Simulation summary

DFT (PBEsol) gives the intermetallic Co4Pt2Ni(100) surface (C2/m) (film thickness 12.7 Å) a work function of 4.95 eV.

MACE-MPA-0 (machine-learned potential) gives Au substituting for Cu in θ-Al2Cu (I4/mcm) (1 in 8) a substitution energy of -0.16 eV.

DFT (PBE) predicts that the neutral point defect Li_i in zinc blende BeSe (F-43m) (simulation box of 54 atoms) has a theoretical widest gap near the Fermi level of 3.607 eV and a theoretical gap between filled and empty levels of 0.000 eV. As measured, undoped BeSe (adamantine, F-43m) has a band gap of 4.3 eV (300 K).

RPBE predicts that Ag2AlF5 (silver aluminum fluoride) (P4/mmm) has an energy of formation of -2.26 eV per atom.

DFT (PBE) gives Ni3RuSi8 (nickel ruthenium silicide) (Pm-3m) a volume of 13.8 Å³ per atom.

DFT (PBE) predicts that intermetallic CuZr (R-3m) has a density of states within about 0.4 eV of the Fermi level of 1.108 states/eV per atom.

revPBE predicts that the cubic CdSe(110) surface (F-43m) (film thickness 8.8 Å) has an ionization potential of 5.65 eV. In the lab, CdSe (wurtzite, P63mc) shows an ionisation energy of 6.62 eV ((110) face, photothreshold).

DFT (PBEsol) predicts that the neutral point defect Ag_i in intermetallic Ag2Al5 (R-3m) (simulation box of 28 atoms) has a largest shift of a host atom of 0.467 Å.

HSE06@PBE gives the (100) surface of HfSnO4 (Cmmm) (10.2 Å film) a theoretical smallest direct gap of 2.933 eV.

revPBE predicts that the (010) face of YSc2AlN4 (yttrium scandium aluminum nitride) (Cm) (film thickness 7.9 Å) (remark: doubtful: it includes the strain energy of another functional's geometry) has a surface energy of 2.41 J/m².

r2SCAN meta-GGA predicts that a (001)-oriented film of NiS (nickel sulfide) (ca. 14 Å thick, outermost sulfur exchanged for tellurium) has a work function of 4.11 eV.

DFT (PBE) gives Nb substituting for Zr (site 4 of 4) in HfZr2TiSi4 (Pm) (25% Nb) a density of states within about 0.4 eV of the Fermi level of 0.372 states/eV per atom.